When Ga-As bond breaking by OH⁻(aq) in GaAs modeled as a Ga(OH)2(H2O)-AsH2 cluster (4 additional explicit water molecules, 1 M etchant, hydrolysis) is calculated with LC-ωPBE-D3(BJ)/SMD//B3LYP-D4 (remark: this method missed its lab check; no saddle was found, so a constrained structure stands in for it; includes the metal's uptake of water; the metal may hold too few waters), the Gibbs free energy change from the isolated reactants to the first transition state, where the gallium–oxygen bond forms and the gallium–arsenic bond breaks, at 25 °C is 33.8 kJ/mol.

We ran PBE0-D3(BJ)/SMD//B3LYP-D4 on the aqueous cleavage of the Ti-N bond of Ti(NH2)3-NHTi(NH2)3 (a cluster model of a nitrogen-rich nitride of Ti) by H2O2 (keeping its O-O bond) (3 added explicit waters, c(etchant) = 1 mol/L, via initial addition of the new group to the metal) (remark: this method missed its lab check; in ωB97M-V/SMD it lies below a neighboring minimum, so is no barrier from that side; includes the metal's uptake of water; the metal may hold too few waters; forms with a further bridge, which can be much lower, were left out) and found that its relative Gibbs energy of TS1 (Ti-O bond forming and H transfer, 25 °C, separated reactants taken as zero) is -337.4 kJ/mol.

When the aqueous oxidation of the Ge-H bond of GeF3-H by HO2⁻ (3 further explicit waters, etchant at 1 mol/L, multistep oxidation) is calculated with DLPNO-CCSD(T)/CBS//B3LYP-D4 plus ωB97M-V/SMD solvation (remark: this method missed its lab check; no saddle was found, so a constrained structure stands in for it; in ωB97M-V/SMD it lies below a neighboring minimum, so is no barrier from that side), the G_rel of the 1st TS (forming Ge–O bond, 25 °C, zero at separated reactants) is 29.0 kJ/mol.

When the aqueous oxidation of the Si-Si bond of Si(OH)-Si at a corner of a ten-atom cage cut from silicon and capped with H, as on a (111) face (a cluster model of silicon) by H2O2 (3 additional explicit water molecules, 1 M etchant, stepwise oxidation) is calculated with r2SCAN-D4/SMD//B3LYP-D4 (remark: this method missed its lab check; in ωB97M-V/SMD it lies below a neighboring minimum, so is no barrier from that side), the relative Gibbs energy of TS1 (Si-O bond forming and H transfer, 25 °C, separated reactants taken as zero) is 66.3 kJ/mol.

We ran ωB97M-V/C-PCM//B3LYP-D4 on the Si-H cleavage reaction between the OH⁻ anion and the native oxide layer on Si in aqueous media (cluster model: Si(OSiH3)(SiH3)2-H) (explicit solvation by 3 further H2O, 1 mol dm⁻³ etchant, by an associative mechanism) (remark: this method missed its lab check; in ωB97M-V/SMD it lies below a neighboring minimum, so is no barrier from that side) and found that its relative Gibbs energy of TS1 (Si-O bond forming and H transfer, 25 °C, separated reactants taken as zero) is 30.9 kJ/mol.

When the aqueous cleavage of the Si-O bond of SiF2-O in the ring SiF2O(SiH2O) (a cluster model of strained SiO2) by OH⁻ (3 further explicit waters, etchant at 1 mol/L, associative path) is calculated with ωB97M-V/C-PCM//B3LYP-D4 (remark: this method missed its lab check; no saddle was found, so a constrained structure stands in for it; in ωB97M-V/SMD it lies below a neighboring minimum, so is no barrier from that side), the relative Gibbs energy of TS1 (Si-O bond forming and H transfer, 25 °C, separated reactants taken as zero) is 37.5 kJ/mol.

We ran ωB97M-V/C-PCM//B3LYP-D4 on the aqueous oxidation of the Si-Si bond of SiH-Si across the dimer of a nine-atom cage cut from Si(100) and capped with H (a cluster model of silicon) by H2O2 (3 additional explicit water molecules, 1 M etchant, stepwise oxidation) (remark: this method missed its lab check; in ωB97M-V/SMD it lies below a neighboring minimum, so is no barrier from that side) and found that its free energy of TS1 with respect to the isolated reactants at 25 °C (Si–O formation with 2 H transfers) is 114.4 kJ/mol.

We ran LC-ωPBE-D3(BJ)/SMD//B3LYP-D4 on the aqueous oxidation of the Si-C bond of Si(OH)3-CH2SiH3 (a cluster model of SiC or SiCO) by H2O2 (3 further explicit waters, etchant at 1 mol/L, multistep oxidation) (remark: this method missed its lab check; in ωB97M-V/SMD it lies below a neighboring minimum, so is no barrier from that side) and found that its free energy of TS1 with respect to the isolated reactants at 25 °C (Si–O formation with 2 H transfers) is 94.2 kJ/mol.

We ran ωB97M-V/C-PCM//B3LYP-D4 on the aqueous cleavage of the Si-F bond of SiH3-F by water (3 further explicit waters, in pure water, associative path) (remark: this method missed its lab check; no saddle was found, so a constrained structure stands in for it; in ωB97M-V/SMD it lies below a neighboring minimum, so is no barrier from that side) and found that its G_rel of the 1st TS (forming Si–O bond, 25 °C, zero at separated reactants) is 21.6 kJ/mol.

We ran PBE0-D3(BJ)/SMD//B3LYP-D4 on the aqueous cleavage of the Ge-Ge bond of Ge(GeH3)(OH)2-GeH3 (a cluster model of germanium) by HF (3 further explicit waters, etchant at 1 mol/L, associative path) (remark: this method missed its lab check; in ωB97M-V/SMD it lies below a neighboring minimum, so is no barrier from that side) and found that its free energy of TS1 with respect to the isolated reactants at 25 °C (Ge–F formation with 2 H transfers) is 52.9 kJ/mol.

We ran ωB97M-V/SMD//B3LYP-D4 on the oxidation of the Si–C bond in SiF3-CH3 (a cluster model of a low-k organosilicate dielectric) by aqueous H2SO5 (extra explicit H2O: 3, etchant: 1 M and preassociated, oxidation: multistep) (remark: this method missed its lab check; in ωB97M-V/SMD it lies below a neighboring minimum, so is no barrier from that side) and found that its relative Gibbs energy of TS1 (Si-O bond forming and H transfer, 25 °C, separated reactants taken as zero) is 71.2 kJ/mol.

When Si-F bond cleavage in SiH(SiH3)2-F (cluster model of halogen-etched Si) by aqueous OH⁻ (explicit solvation by 3 further H2O, 1 mol dm⁻³ etchant, by an associative mechanism) is calculated with ωB97M-V/SMD//B3LYP-D4 (remark: this method missed its lab check; in ωB97M-V/SMD it lies below a neighboring minimum, so is no barrier from that side), the free energy of TS1 with respect to the isolated reactants at 25 °C (Si–O formation with 2 H transfers) is 31.0 kJ/mol.

When the aqueous cleavage of the Ge-O bond of GeH2(GeH3)-OH (a cluster model of germanium) by H2O2 (keeping its O-O bond) (3 further explicit waters, etchant at 1 mol/L, associative path) is calculated with LC-ωPBE-D3(BJ)/SMD//B3LYP-D4 (remark: this method missed its lab check; in ωB97M-V/SMD it lies below a neighboring minimum, so is no barrier from that side), the free energy of TS1 with respect to the isolated reactants at 25 °C (Ge–O formation with 2 H transfers) is 95.2 kJ/mol and the ΔG(TS2, Ge–O cleavage + 2 H transfers) vs. separated reactants at 25 °C is 95.7 kJ/mol.

When the aqueous cleavage of the Si-O bond of SiH3-OSiH3 (a cluster model of hydrogen silsesquioxane) by HF (3 further explicit waters, etchant at 1 mol/L, associative path) is calculated with PBE0-D3(BJ)/SMD//B3LYP-D4 (remark: this method missed its lab check; in ωB97M-V/SMD it lies below a neighboring minimum, so is no barrier from that side), the free energy of TS1 with respect to the isolated reactants at 25 °C (Si–F formation with 2 H transfers) is 47.6 kJ/mol and the ΔG(TS2, 2 H transfers) vs. separated reactants at 25 °C is 44.9 kJ/mol.

We ran PBE0-D3(BJ)/SMD//B3LYP-D4 on Si–C scission (cluster: SiF3-CH3, model for: low-k SiCOH, etchant: aq. F⁻) (no further explicit waters, etchant at 1 mol/L, associative path) (remark: this method missed its lab check; no saddle was found, so a constrained structure stands in for it; in ωB97M-V/SMD it lies below a neighboring minimum, so is no barrier from that side; with so few waters the separated reactants lie too high, so the etchant seems too reactive) and found that its G_rel of the 1st TS (forming Si–F bond, 25 °C, zero at separated reactants) is 17.3 kJ/mol.

When the H2SO4-promoted aqueous-phase hydrolysis of the Si-O linkage in the SiF3-OSi(OH)3 cluster representing SiO2 (3 more waters included explicitly, 1 mol dm⁻³ etchant with its components already associated, proceeds associatively) is calculated with LC-ωPBE-D3(BJ)/SMD//B3LYP-D4 (remark: this method missed its lab check; no saddle was found, so a constrained structure stands in for it), the G_rel of the 1st TS (forming Si–O bond, 25 °C, zero at separated reactants) is 25.8 kJ/mol.

We ran LC-ωPBE-D3(BJ)/SMD//B3LYP-D4 on Ge-Si bond oxidation in SiGe (modeled as a Ge(OH)2F-SiH3 cluster) by peracetic acid (PAA) in aqueous solution (3 additional explicit water molecules, 1 M etchant, stepwise oxidation) (remark: this method missed its lab check; in ωB97M-V/SMD it lies below a neighboring minimum, so is no barrier from that side) and found that its relative Gibbs energy of TS1 (Ge-O bond forming and H transfer, 25 °C, separated reactants taken as zero) is 38.4 kJ/mol.

We ran LC-ωPBE-D3(BJ)/SMD//B3LYP-D4 on Ga–As bond oxidation in Ga(OH)2(H2O)-AsH2 (GaAs cluster model) by aqueous Br2 (3 additional explicit water molecules, 1 M etchant, stepwise oxidation) (remark: this method missed its lab check; no saddle was found, so a constrained structure stands in for it; includes the metal's uptake of water; the metal may hold too few waters) and found that its Gibbs energy of the first transition state relative to the separated reactants (As-Br forms and Br-Br breaks, 25 °C) is 10.6 kJ/mol.

We ran PBE0-D3(BJ)/SMD//B3LYP-D4 on the aqueous cleavage of the Si-N bond of Si(NHSiH3)2(OH)-NHSiH3 (a cluster model of silicon nitride) by H3PO4 (3 further explicit waters, etchant at 1 mol/L, associative path) (remark: this method missed its lab check; the vibrations don't confirm a saddle) and found that its G_rel of the 1st TS (forming Si–O bond, 25 °C, zero at separated reactants) is 41.4 kJ/mol.